Simulation summary

r2SCAN+D3(BJ)-ATM run on LaYPd2In4 (Amm2), (010) surface, 11.4 Å film (remark: doubtful) finished: density of states within about 0.2 eV of the Fermi level = 0.504 states/eV per atom
HSE run on Fe₂Sb₃(101̄1) (R3̄c, rhombohedral), 7.8 Å thick film finished: density of states within about 0.2 eV of the Fermi level = 0.201 states/eV per atom, spin polarisation near the Fermi level = 59.33 %, largest spin moment on one atom = 3.019 μB